Computed values

At the Tersoff (force field) level, orthorhombic tridymite (silica) in C2221 (+3% uniaxial strain along [010]) shows a strain-induced change in total energy of 4.105 meV per atom and a stress along the uniaxial loading direction (positive for tension) of 2.889 GPa.
At the SevenNet-0 (machine-learned potential) level, GeSi7 in I-42m (-1% biaxial strain in the (001) plane) shows a strain-induced change in total energy of 1.917 meV per atom and an average in-plane normal stress (+ tensile, − compressive) of -1.468 GPa.